transition-state theory on rev-vdW-DF2//r2SCAN+rVV10 predicts that H2O adsorbed on a full inhibitor layer of butanal (bound by butanal + H* → C4H9O*; 3.0 per nm²) on hydroxylated monoclinic ZrO2(-111) with 4.5 bridging OH nm⁻² (surface cell area 1.33 nm²) (remark: r2SCAN+rVV10 missed its lab check on layers' densities and losses) has an activation energy for molecular desorption from the Arrhenius equation at 250 °C of 1.07 eV, a decadic logarithm of the molecular desorption rate constant in s⁻¹ at 150 °C of 4.1, a decadic logarithm of the molecular desorption rate constant in s⁻¹ at 250 °C of 6.5, a decadic logarithm of the molecular desorption rate constant in s⁻¹ at 350 °C of 8.2 and a decadic logarithm of the molecular desorption rate constant in s⁻¹ at 450 °C of 9.3.
GGA-PBEsol predicts that monoclinic (P21/c) ZrO2 with Sn on 25% of the cation sites (stress-free, one quasi-random Zr24Sn8O64 cell) (remark: not checked against measurements) has a smallest pseudocubic lattice constant of 5.141 Å, an intermediate-length cell edge in the pseudocubic setting of 5.142 Å and a longest edge of the pseudocubic cell of 5.373 Å.
r2SCAN+rVV10 gives a surface Ge atom (bonded to 3 Si, and to Si of the adsorbate; 0.4 Å below the adsorbate-free surface's top heavy atom) beside reacted SiMe2(NMe2)2 (split into C4H12NSi (on Ge and Si) and C2H6N (on Si)) on p(2×2) asymmetric-dimer phase of clean Si0.5Ge0.5(100) (adsorbate coverage of 0.82 per nm²) (remark: one random arrangement of the alloy; other products may be lower) a smallest bond length d(Ge–Si) of 2.40 Å, a largest bonded Ge–Si distance of 2.46 Å and a length of the Ge-Si bond to the adsorbed species of 2.42 Å.
r2SCAN-D4//PBE0-D3(BJ) predicts that the gas-phase reaction NbI → Nb + I (remark: not checked against measurements; spin-orbit coupling is treated only roughly) has a BDE_298 of 297.6 kJ mol⁻¹.
PW6B95-D3(BJ)//ωB97X-D3(BJ) gives the reactant adduct in the vapor-phase ligand-exchange step MoCl4 + Zn(C2H5)2 → Mo(C2H5)Cl3 + Zn(C2H5)Cl (in the S = 1 spin state) (remark: not checked against measurements) a ΔH(298 K) relative to separated reactants of -38.4 kJ mol⁻¹.
rev-vdW-DF2 predicts that the Cr(CO)6/RuAl(110) adsorption system with a bare substrate (non-dissociative adsorption, θ = 1.00 nm⁻²) (remark: at best metastable, as a reacted form is lower in r2SCAN+rVV10) has a shortest C-Ru bond length between adsorbate and surface of 2.12 Å.
PBE0-D3(BJ)//ωB97X-D3(BJ) predicts that gaseous Zr(NCO)(OMe)3 (name: (isocyanato)trimethoxozirconium) (remark: not checked against measurements) has a vertical IE of 9.51 eV, an adiabatic ionization energy of 9.26 eV, an EA_adiab of 0.05 eV and a first VDE of the corresponding monoanion of 1.45 eV.
ωB97M-V/SMD//B3LYP-D4 gives the aqueous cleavage of the Si-N bond of Si(OH)3-NH2 (a cluster model of silicon nitride) by OH⁻ (3 further explicit waters, etchant at 1 mol/L, associative path) (remark: this method missed its lab check) a ΔG(separated reactants → adduct IM3) at 25 °C of -9.1 kJ mol⁻¹, a Gibbs free energy change at 25 °C on going from the separated reactants to transition state 4 (breaking of the Si-N bond) of -8.0 kJ mol⁻¹ and a relative Gibbs energy of the post-reaction complex (25 °C, separated reactants as zero) of -50.1 kJ mol⁻¹.
DD-r2SCAN gives Hg on Hf's site in monoclinic HfO2 (P21/c) (net spin 1 μB at charge -1 and 0 μB at charge -2) a mass-weighted structural difference ΔQ = (Σ mi ΔR_i²)^½ between charge states -1 and -2 of 3.06 amu^½ Å and a largest shift in atomic position between the relaxed -1 and -2 charge states of 0.15 Å.
HSE06//r2SCAN+rVV10 gives Si(111), with one H on each top Si atom, after adsorbing 3.5 HCl per nm² (1.15 nm² cell) (remark: a rebuilt layer, which a real surface needn't reach; r2SCAN+rVV10 missed its lab check on level shifts) a change in the vacuum level from the unmodified surface, with potentials aligned deep in the slab of 0.49 eV.
PBE0-D3(BJ)/SMD//B3LYP-D4 predicts that aqueous Si-N acid hydrolysis of Si(NH2)3-NH2 (SiN cluster model) with H3O⁺ (3 extra explicit H2O, [etchant] = 1 M, associative pathway) (remark: this method missed its lab check) has a ΔG(separated reactants → reactant complex) at 25 °C of -36.7 kJ mol⁻¹, a ΔG_TS1 relative to the sum of the isolated reactants (Si–O bond making, T = 25 °C) of -6.1 kJ mol⁻¹, a G_rel of the 1st intermediate (adduct, T = 25 °C, referenced to separated reactants) of -23.7 kJ mol⁻¹, a TS2 free energy vs. free reactants (3 H transfers, 25 °C) of -18.1 kJ mol⁻¹, a relative Gibbs energy of the adduct INT2 (25 °C, separated reactants as zero) of -94.0 kJ mol⁻¹ and a Gibbs free energy of TS3 (Si-N bond cleavage) relative to the separated reactants at 25 °C of -54.1 kJ mol⁻¹.
PBEsol on r2SCAN+rVV10 geometries predicts that perovskite CaTiO3 ((001) film clamped to the lattice of LaNiO3, space group P21/m, pseudocubic axes a ≤ b) (remark: this method missed its lab check) has a clamped-ion permittivity ε∞,a of 6.29, an ion-clamped dielectric constant along b of 6.28 and a cc component of the high-frequency dielectric tensor ε∞ of 6.28.
scalar-relativistic MP2 predicts that the Br–Cs pair (neutral atoms, isolated) (most stable electronic state found within the spin-unrestricted approach) (remark: unlike r2SCAN's) has an excess of α over β electrons at an interatomic distance of 1.3 Å of 0.00 and an excess of α over β electrons at an interatomic distance of 1.4 Å of 0.00.
r2SCAN meta-GGA predicts that an O dangling bond (backed by one Si) near the interface of SiO2 on Si(001) under 1.5% biaxial compression (5.4 Å into a-SiO2 from interface 1, EF = E_VBM(Si), H2 molecule reference) (remark: one site in one model; a nearby site is lower; a lower state of another sort isn't counted; not checked against measurements) has a formation energy of the charge state -1 defect from the hydrogen-passivated site of 2.56 eV.
rev-vdW-DF2 predicts that SiCl4 on an otherwise clean Ru(0001) surface (non-dissociative adsorption, θ = 0.99 nm⁻²) (remark: the same calculation in r2SCAN+rVV10 missed its lab check; at best metastable, as a reacted form is lower in r2SCAN+rVV10) has a binding energy to the surface (negative if bound) of -0.60 eV.
r2SCAN+rVV10 gives NF3 adsorbed on bare NiAl(110) (coverage 1.08 per nm², intact) (remark: at best metastable, as a reacted form is lower in r2SCAN+rVV10) an adsorbate charge state from Bader charge analysis (net charge, electron gain negative) of -0.04 e and a work function change upon adsorption of -0.07 eV.
scalar-relativistic PBE0 predicts that the Mg–Pt pair (neutral atoms, isolated) (head-on impact, CM-frame energies, lowest electronic state obtained) (remark: not checked against measurements; lacks spin-orbit coupling, which matters here) has a closest-approach distance at 1 eV of 1.783 Å, a closest-approach distance at 3 eV of 1.688 Å, a closest-approach distance at 10 eV of 1.506 Å, a closest-approach distance at 30 eV of 1.284 Å and a closest-approach distance at 100 eV of 1.020 Å.
LAK on r2SCAN geometries predicts that a Ga atom (neighbours O at 1.82, 1.85, 1.85 and 1.86 Å; nearest metal Ga at 3.06 Å; 2.46 Å from the defect) at interstitial H (charge 0; as H on metal; nearest metals Zn at 1.7 Å, Ga at 2.0 Å, Zn at 2.3 Å, Ga at 2.5 Å and Ga at 3.4 Å) in amorphous In-Ga-Zn-O (In:Ga:Zn = 1:1:2) (remark: a learned potential made the glass; the structure isn't a minimum in HSE06; this form is never the stable one in HSE06) has a s-orbital spin population in the atom's PAW sphere of -0.002 electrons, a np↑ − np↓ within the atomic PAW sphere of -0.004 electrons and a spin-up minus spin-down d occupation in the atom's PAW sphere of -0.001 electrons.
BEEF-vdW on rescaled rev-vdW-DF2 geometries gives a substitutional Ge impurity at a lattice site 5.4 Å beneath the (100) surface of Cu (remark: the same calculation in rev-vdW-DF2 missed its lab check on pure metals) a substitution energy of Ge for Cu relative to bulk Ge and bulk Cu of 0.01 eV.
r2SCAN+rVV10//rev-vdW-DF2 gives atomic O adsorbed on Mo(110) precovered with 1.7 C6H6 per nm² (1.75 nm² cell) (remark: the same calculation in rev-vdW-DF2 missed its lab check on clean surfaces; the clean surface's cell may differ in width) a shift in adsorption energy vs. the clean surface (positive if weaker) of -0.05 eV.
harmonic transition-state theory on RPBE//rev-vdW-DF2 predicts that the elementary step CH2NH* + * → CHNH* + H* on Al3Ta(110) with Al termination has a lg(k_fwd/s⁻¹) at 200 °C of 4.7, a lg(k_fwd/s⁻¹) at 300 °C of 6.2, a lg(k_fwd/s⁻¹) at 400 °C of 7.3 and a log10 of the reaction probability per incident gas molecule at 300 °C of -5.2.
LAK on r2SCAN geometries gives a Ga atom (bonded to 4 O at 1.83 to 1.87 Å) in amorphous InGaZnO4 of low density (5.24 g/cm³) (defect-free, quenched sample 4) (remark: such values missed their lab check; a learned potential made the glass) a gallium-71 quadrupolar coupling C_Q of 12.0 MHz.
rev-vdW-DF2//r2SCAN+rVV10 predicts that the etch step (*O)3SiH + HCl(g) → (*O)3SiCl + H2(g) (HCl replacing H) on α-cristobalite SiO2(101) slab terminated by 4.9 single Si–OH groups per nm² of surface (cell area 1.63 nm²) (remark: not checked against measurements) has a pre-reaction adsorption energy (negative = favorable) of -0.47 eV, an E(separated products) − E(separated reactants) of -0.87 eV, a final-state energy relative to the separated reactants (products still adsorbed) of -0.94 eV and a desorption energy of the gas-phase product of 0.07 eV.
HSE06-D3//r2SCAN+rVV10 gives Br adatom on the bare α-Al2O3(0001) surface (0.73 adsorbates per nm²) (remark: not checked against measurements) a binding energy to the surface (negative if bound) of -1.04 eV and an adsorption energy relative to ½ Br2 of 0.11 eV.
RPBE//rev-vdW-DF2 gives the surface reaction cyclo[CH2CH2CH2CH2CH](ads) → cyclo[CH2CH2CH2CHCH](ads) + H(ads) on Ti5Si3(0001) with mixed Si/Ti termination (remark: not checked against measurements; its magnetic state may differ from rev-vdW-DF2's; the program warned about an electronic state) a reaction energy with each species adsorbed separately of -0.56 eV.
HSE06 ΔSCF on r2SCAN+rVV10 geometries gives fluorinated bixbyite Y2O3(111), with 3.1 bridging F per nm² (remark: its lab check passed, but had no case like this; its calibration, in a metal, may not carry over) a bulk-like Y 3d5/2 binding energy at about 4 Å depth (vacuum-level reference, calibrated using one measured line) of 161.03 eV.
r2SCAN meta-GGA gives an In atom (bonded to 5 O; 3.60 Å from the defect) at interstitial H (charge -1; as H on metal; nearest metals Zn at 1.6 Å, Zn at 1.7 Å, In at 2.6 Å, In at 2.7 Å and In at 3.5 Å) in amorphous In-Ga-Zn-O (In:Ga:Zn = 3:1:1) (remark: such values missed their lab check, which had only other elements; a learned potential made the glass; usually not the lowest form at this charge; includes a lasting rearrangement of the glass) a ¹¹⁵In NQCC (C_Q) of -276 MHz and a quadrupole asymmetry parameter η of 0.76.
HSE06 hybrid DFT gives the (Vac(N)–Vac(Si)) defect complex in beta-silicon nitride (P6_3/m) (charge +1, spin 1, on the N site with 3 Si at a mean 1.73 Å, about C1 symmetry, nucleus: N with 2 Si at 1.71 to 1.72 Å, 3.02 Å from the atom with the most spin) a Np↑ − Np↓ in the atom's PAW sphere of 0.508 electrons.
DD-RSH-CAM gives Re(Mg) in magnesium oxide (remark: spin-orbit coupling matters here, and is left out; less sure for a partly filled d or f shell; a charge may not be stable; an unsure finite-size correction; the carriers may be the host's own; the host's gap may be too wide) a (5+/4+) thermodynamic transition level above the valence band edge of 0.22 eV and a (5+/4+) thermodynamic transition level below the conduction band edge of 8.30 eV.
B2GP-PLYP-D3(BJ)//ωB97X-D3(BJ) predicts that gas-phase negative ion formation via e⁻ + SnH2I2 → SnH2I + I⁻ (remark: not checked against measurements) has a minimum energy thermochemically required for the reaction at 0 K of -0.23 eV.
HISS predicts that near-interfacial H_i defect in an a-HfO2/a-InGaZnO4 stack (depth of 5.4 Å in amorphous InGaZnO4 from interface 2, 1 O neighbor(s) in charge state +1, 1 O neighbor(s) in charge state -1) (remark: one site in one model; one charge is only metastable; the H stays a proton, with its electrons on the stack's own atoms; its depth differs with its charge; the same calculation in HSE06 missed its lab check) has an E(+1/0) − EV, with EV of amorphous InGaZnO4 of 4.57 eV.
rev-vdW-DF2 predicts that decomposition of adsorbed CC(O)CHC(C)O to adsorbed CHC(C)O and adsorbed CCO on Rh(211) with 5.6 preadsorbed O atoms per nm² (supercell area of 1.07 nm²) (remark: the layer rearranges into a higher form than its reference, and a lower one may exist; the search may have missed a lower arrangement of the layer) has a transition-state C–C bond length for the bond being broken of 1.94 Å, an imaginary frequency of the transition state (magnitude, rigid slab) of 269 cm^-1, a net charge on the adsorbate at the saddle point (Bader partitioning) of -0.89 e and a ZPE difference between transition state and initial state of -0.07 eV.